Computed values

compound  space group  functional  remark  result
trigonal HfNbN  P3m1  DFT-r2SCAN  -  occupation n_5d per Hf atom 2.6; DOS-weighted average of E − E<sub>F</sub> over occupied Hf 5d states -2.87 eV; occupation n_4d per Nb atom 3.9; DOS-weighted average of E − E<sub>F</sub> over occupied Nb 4d states -2.57 eV; occupation n_2p per N atom 4.0; DOS-weighted average of E − E<sub>F</sub> over occupied N 2p states -5.93 eV
monoclinic BaGaAs<sub>2</sub>  C2/c  r²SCAN+rVV10  -  average Bader charge of Ba 1.32 e; average Bader charge of Ga 0.64 e; average Bader charge of As -0.98 e
KTlUO4  I4mm  r²SCAN shifted to the HSE06 gap + SOC  -  absorption threshold for vertical transitions at α = 1 μm⁻¹ 3.68 eV; theoretical absorption edge offset above E<sub>g</sub> 0.54 eV; absorption threshold for vertical transitions at α = 10 μm⁻¹ 4.38 eV; absorption coefficient at 589 nm from direct transitions 0.00 per μm; limiting efficiency of a 0.5-micrometre-thick solar cell based on the direct absorption spectrum 0.6 %
orthorhombic Mg<sub>2</sub>InN  Cmcm  DFT-r2SCAN  elastically unstable  crystal density 4.39 g/cm³